With rev-vdW-DF2, we obtain for AlI on the Al-terminated (100) surface of NiAl a shortest bond from adsorbate Al to surface Al of 2.67 Å and a Al-I bond length within the adsorbate of 2.52 Å.